First-principles data

crystal, system, method, remark, harmonic frequency [1/cm], "harmonic freq. (deuterated, H → D) [1/cm]"
α-cristobalite SiO2(101) with 4.9 single silanols per nm², "band of the Si-O stretch of O bonded to Hf and Si (mixed with the Hf-O stretch of O bonded to Hf and Si; one mode per cell) at the reacting site before the step Hf-O-H* + InMe3 → Hf-O-InMe2* + CH4 (earlier: HfCl4 binds at O-H and loses Cl as HCl, then H2O replaces the grafted group's Cl with OH, releasing HCl (three times)), 1.6 nm² cell", r²SCAN+rVV10, such values missed their lab check in r2SCAN+rVV10, 1051, 1046